Computed values

With HSE06 on r2SCAN+rVV10 geometries, we obtain for rock salt GaN with Ca on 25% of the cation sites and Hf on 25% of the cation sites (stress-free, one quasi-random Ga24Ca12Hf12N48 cell) (remark: the same calculation in r2SCAN+rVV10 missed its lab check) an energy relative to the wurtzite phase of 175.4 meV per formula unit.
Calculations on zinc blende AlN with Y on 8.33% of the cation sites (stress-free, one quasi-random Al44Y4N48 cell) with r²SCAN (remark: not checked against measurements) yield an energy relative to the wurtzite phase of 91.7 meV per formula unit.
Calculations on layered hexagonal (held flat) Al0.83Sc0.17N with compensating vacancies on 4.17% of the cation sites and compensating vacancies on 4.17% of the N sites (fully relaxed, single Al38Sc8N46 SQS) with r2SCAN+rVV10 (remark: not checked against measurements) yield an energy relative to the wurtzite phase of 77.0 meV per formula unit.
With PBEsol, we obtain for Al0.75Sc0.25N, layered hexagonal, buckling suppressed by constraint, Si dopant on 12.5% and compensating V_cation on 4.17% of cation sites (fully relaxed, single Al28Sc12Si6N48 SQS) (remark: not checked against measurements) an energy relative to the wurtzite phase of 124.0 meV per formula unit.
Calculations on planar-constrained hexagonal h-GaN with 8.33% of the cations replaced by Sr and 8.33% by Ti (fully relaxed, single Ga40Sr4Ti4N48 SQS) with r2SCAN+rVV10 (remark: not checked against measurements) yield an energy relative to the wurtzite phase of 395.1 meV per formula unit.
Calculations on sphalerite-type Al0.83Sc0.17N with In occupying 16.7% of the cation sublattice (fully relaxed, single Al32Sc8In8N48 SQS) with PBEsol (remark: not checked against measurements) yield an energy relative to the wurtzite phase of 54.1 meV per formula unit.
With LDA, we obtain for rock salt GaN with Y on 16.7% of the cation sites (stress-free, one quasi-random Ga40Y8N48 cell) (remark: the same calculation in r2SCAN+rVV10 missed its lab check) an energy relative to the wurtzite phase of 595.3 meV per formula unit.
Calculations on Zn+Ti co-substituted GaN in the zinc blende structure (cation site fractions: Zn 16.7%, Ti 16.7%) (fully relaxed, single Ga32Zn8Ti8N48 SQS) with HSE06 on r2SCAN+rVV10 geometries (remark: not checked against measurements) yield an energy relative to the wurtzite phase of 6.6 meV per formula unit.
Calculations on B1-phase GaN with Nd occupying 4.17% of cation sites (fully relaxed, single Ga46Nd2N48 SQS) with LDA (remark: the same calculation in r2SCAN+rVV10 missed its lab check) yield an energy relative to the wurtzite phase of 822.8 meV per formula unit.
Calculations on NaCl-type GaN with 16.7% Ca and 8.33% Ta substitution on the cation sublattice (fully relaxed, single Ga36Ca8Ta4N48 SQS) with r²SCAN (remark: the same calculation in r2SCAN+rVV10 missed its lab check) yield an energy relative to the wurtzite phase of 494.8 meV per formula unit.
With LDA, we obtain for B1-phase GaN with Sc occupying 41.7% of cation sites (fully relaxed, single Ga28Sc20N48 SQS) (remark: the same calculation in r2SCAN+rVV10 missed its lab check) an energy relative to the wurtzite phase of 201.4 meV per formula unit.
With PBEsol, we obtain for layered hexagonal (held flat) Al0.75Sc0.25N with Y on 2.08% of the cation sites (stress-free, one quasi-random Al35Sc12YN48 cell) (remark: not checked against measurements) an energy relative to the wurtzite phase of 79.8 meV per formula unit.